## AgNbO3 (Cmcm)
PBEsol results
unit-cell edge length a: 7.741 angstrom
cell parameter along the b axis: 7.824 angstrom
unit-cell edge length c: 7.845 angstrom
mass per unit volume: 6.955 g/cc
mean nearest-neighbour (NN) spacing: 2.076 angstrom
measured: AgNbO3 (perovskite type): density 6.782 g/cm³ (X-ray cell volume)

## Sb5 Si3 V4 (P-4m2)
PBE results
unit-cell edge length a: 3.676 angstrom
unit-cell edge length c: 15.69 angstrom

## Co6 Ta1 W1 (P4/mmm), [110] axis strained uniaxially by -3.6%
PBE results
unit-cell edge length a: 3.553 angstrom
unit-cell edge length c: 7.346 angstrom
mass per unit volume: 12.87 g/cc
mean nearest-neighbour (NN) spacing: 2.463 angstrom
shortest Ta nearest-neighbour distance: 2.463 angstrom
longest Ta bond length in the first coordination shell: 2.586 angstrom

## Li1 Na3 Nb4 O12 (C2), biaxial ε∥ = +1.5%, (001) plane
r2SCAN results
unit-cell edge length a: 5.638 angstrom
cell parameter along the b axis: 9.155 angstrom
unit-cell edge length c: 10.72 angstrom
mass per unit volume: 3.840 g/cc
mean nearest-neighbour (NN) spacing: 1.978 angstrom
shortest O nearest-neighbour distance: 1.874 angstrom

## Mo3 N2 W1 (C2/m), biaxial ε∥ = -1%, (010) plane
r2SCAN results
unit-cell edge length a: 9.103 angstrom
cell parameter along the b axis: 4.267 angstrom
unit-cell edge length c: 8.319 angstrom
mass per unit volume: 11.54 g/cc
mean nearest-neighbour (NN) spacing: 2.106 angstrom
shortest N nearest-neighbour distance: 2.092 angstrom

## C1 Ge2 Si2 Sn1 (Imm2), biaxial ε∥ = +2.4%, (010) plane
PBE results
unit-cell edge length a: 3.929 angstrom
cell parameter along the b axis: 11.20 angstrom
unit-cell edge length c: 5.549 angstrom
mass per unit volume: 4.518 g/cc
mean nearest-neighbour (NN) spacing: 2.153 angstrom
shortest C nearest-neighbour distance: 1.899 angstrom

## CdSnO2 (P4mm), at 3 GPa
r²SCAN+rVV10 results
unit-cell edge length a: 3.852 angstrom
unit-cell edge length c: 4.187 angstrom
mass per unit volume: 7.032 g/cc
mean nearest-neighbour (NN) spacing: 2.172 angstrom
shortest Sn nearest-neighbour distance: 2.150 angstrom
longest Sn bond length in the first coordination shell: 2.150 angstrom

## LaEuO3 (P3m1)
PBEsol results
unit-cell edge length a: 3.827 angstrom
unit-cell edge length c: 5.924 angstrom
mass per unit volume: 7.491 g/cc
mean nearest-neighbour (NN) spacing: 2.368 angstrom

## Pt1 S3 Se1 Sn1 (P3m1), biaxial ε∥ = +1.6%, (0001) plane
PBE+D3(BJ) results
unit-cell edge length a: 3.703 angstrom
unit-cell edge length c: 10.82 angstrom
mass per unit volume: 6.317 g/cc
mean nearest-neighbour (NN) spacing: 2.526 angstrom
shortest Pt nearest-neighbour distance: 2.425 angstrom
longest Pt bond length in the first coordination shell: 2.430 angstrom

## B2 N1 P1 (Cm)
PBE results
unit-cell edge length a: 5.812 angstrom
cell parameter along the b axis: 2.762 angstrom
unit-cell edge length c: 4.982 angstrom
mass per unit volume: 2.824 g/cc
mean nearest-neighbour (NN) spacing: 1.620 angstrom
cell angle beta (conventional cell): 101.6 deg

## In5GaSb6 (Pm)
PBEsol results
unit-cell edge length a: 7.882 angstrom
cell parameter along the b axis: 4.584 angstrom
unit-cell edge length c: 11.18 angstrom
mass per unit volume: 5.651 g/cc
mean nearest-neighbour (NN) spacing: 2.766 angstrom
cell angle beta (conventional cell): 90.12 deg

## Cd4 Mg3 Te8 Zn1 (I-4m2), P = 0.5 GPa
PBEsol results
unit-cell edge length a: 9.063 angstrom
unit-cell edge length c: 12.73 angstrom
mass per unit volume: 5.111 g/cc
mean nearest-neighbour (NN) spacing: 2.733 angstrom
shortest Zn nearest-neighbour distance: 2.657 angstrom
longest Zn bond length in the first coordination shell: 2.657 angstrom

## Ta1 W1 (Cmmm), [100] axis strained uniaxially by +3%
PBEsol results
unit-cell edge length a: 3.302 angstrom
cell parameter along the b axis: 4.531 angstrom
unit-cell edge length c: 4.464 angstrom
mass per unit volume: 18.14 g/cc
mean nearest-neighbour (NN) spacing: 2.776 angstrom
shortest W nearest-neighbour distance: 2.776 angstrom

## Zr3TaAl2C2 (P3m1), +1.5% uniaxial strain along [0001]
r2SCAN results
unit-cell edge length a: 3.239 angstrom
unit-cell edge length c: 14.62 angstrom
mass per unit volume: 6.659 g/cc
mean nearest-neighbour (NN) spacing: 2.440 angstrom
shortest C nearest-neighbour distance: 2.205 angstrom
longest C bond length in the first coordination shell: 2.305 angstrom

## Al1 Ga1 In1 P3 (P3m1), biaxial ε∥ = -1%, (0001) plane
PBEsol results
unit-cell edge length a: 3.912 angstrom
unit-cell edge length c: 9.777 angstrom
mass per unit volume: 3.901 g/cc
mean nearest-neighbour (NN) spacing: 2.380 angstrom
shortest Ga nearest-neighbour distance: 2.362 angstrom
longest Ga bond length in the first coordination shell: 2.384 angstrom

## Fe1 Ni2 O6 Sb1 (R3), biaxial ε∥ = -1%, (0001) plane
PBE results
unit-cell edge length a: 5.058 angstrom
unit-cell edge length c: 13.98 angstrom
mass per unit volume: 6.289 g/cc
mean nearest-neighbour (NN) spacing: 1.964 angstrom
shortest O nearest-neighbour distance: 1.929 angstrom
longest O bond length in the first coordination shell: 2.182 angstrom